Compound, Case, Theory, Remark, Result
bare W(110), "reaction AlMe2(OiPr) → AlC4H10O* + CH3* (AlMe2(OiPr) = isopropoxodimethylaluminium) at a full inhibitor layer of acetylacetone (enol) (bound by Hacac → C5H7O2* + ½ H2; 2.7 per nm²), 1.48 nm² cell, gas at 10 Pa", transition-state theory on optB88-vdW//r2SCAN+rVV10, "not checked against measurements; from a constrained structure, not a true saddle; with estimated vibrations", log10 of the forward rate constant from the adsorbed state (s⁻¹) at 250 °C -6.7
amorphous SiO2 with 4.1 OH/nm², "reaction O-[C3H9Si]* + MoOCl4 → O-MoOCl3* + [C3H9Si]Cl at a full inhibitor layer of (dimethylamino)trimethylsilane (bound by SiMe3(NMe2) + H* → SiC3H9* + C2H7N; 2.8 per nm²), less one molecule per cell,, A = 1.45 nm², P = 10 Pa", transition-state theory on HSE06-D3(BJ)//r2SCAN+rVV10, "not checked against measurements; from a constrained structure, not a true saddle; one patch of a glass that a learned potential made; the slab has a lower form; with estimated vibrations", log10 of the forward rate constant from the adsorbed state (s⁻¹) at 400 °C -3.2